LaScP2 (space group #166)
functional: PBEsol
average DOS within approximately ±0.2 eV of the Fermi level: 0.148 states/eV per atom